DFT results

1. Rb2BaThSe4 in P2/m: HSE06 calculated direct band gap 2.71 eV, calculated fundamental gap including spin–orbit effects 2.63 eV, calculated direct gap E<sub>g</sub>,dir with spin-orbit coupling included 2.63 eV
2. Ba1 Co1 Eu2 O5 in Immm: HSE06 calculated direct band gap 1.02 eV
3. Hg1 K2 Sb2 Sn1 in P3m1: HSE06 calculated direct band gap 0.09 eV, calculated fundamental gap including spin–orbit effects 0.16 eV, calculated direct gap E<sub>g</sub>,dir with spin-orbit coupling included 0.16 eV
4. Am2 O4 Ti1 in I4/mmm: HSE06 calculated direct band gap 0.23 eV